First-principles data

amorphous InGaZnO4 of low density (5.53 g/cm³), In atom (bonded to 5 O; 2.97 Å from the defect) at an O vacancy holding one H (charge -1; as H on metal; the missing O was bonded to 4 In; nearest metals In at 1.9 Å, In at 2.0 Å, In at 2.5 Å, In at 2.7 Å and Ga at 3.6 Å) / HSE06 on r2SCAN geometries (remark: such values missed their lab check, which had only other elements; a learned potential made the glass; metals trap two of the electrons, and in HSE06 such forms are almost never as stable as charge +1; includes a lasting rearrangement of the glass; the sign means little, as η is near 1) / nuclear quadrupole interaction constant C_Q(¹¹⁵In) -306 MHz